Calculated properties

Q: What does PBEsol give for VCrGe2O8 (space group Imm2, No. 44)?
A: The energy of mixing ΔE_mix (reference states: CrGeO4 and VGeO4, both in space group I41md) is -5.968 meV per atom, the ν_H is 0.281, the polycrystalline P-wave velocity is 8.603 km/s, the S-wave velocity of the polycrystalline material is 4.749 km/s and the θ_D from elastic constants is 744.2 K.